DFT results

Crystal & Symmetry & Method & Result \\
\hline
BaYBi & I4/mmm & PBE & largest atomic moment 0.32 μB; magnetisation 0.08 T; size of the spin polarisation at Fermi level 52 %; lead of parallel spins over the best other order 9 meV per magnetic atom \\
GdKBr$_4$ & P2/m & r2SCAN+rVV10 & largest atomic moment 6.97 μB; magnetisation 0.00 T; lead of parallel spins over the best other order -1 meV per magnetic atom \\